Calculated properties

crystal	symmetry	case	functional	span of ⁵⁷Fe chemical isomer shifts among the iron sites [mm/s]	line separation of the ⁵⁷Fe quadrupole doublet [mm/s]
Nb₁₂Mn₃Fe	Fm-3	element: Fe	r2SCAN	0.00	0.00